Formula, Symmetry, System, Method, Average volume per atom [Å³ per atom]
CaScZn₄, #47, +1% biaxial strain in the (001) plane, GGA-PBEsol, 18.5
CsLiHgF6, P312, -, PET-MAD-S 1.6 (machine-learned potential), 18.6
ordered In₀.₂Al₀.₈N, #166, -1.6% biaxial strain in the (0001) plane, r²SCAN, 8.8
chalcopyrite CdSnSb₂, -, -1.2% biaxial strain in the (100) plane, PET-MAD-S 1.6+D3(BJ) (machine-learned potential), 33.9